Simulation summary

Ga₆Ir₄Y (#121)
functional: rev-vdW-DF2
average DOS within approximately ±0.4 eV of the Fermi level: 0.523 states/eV per atom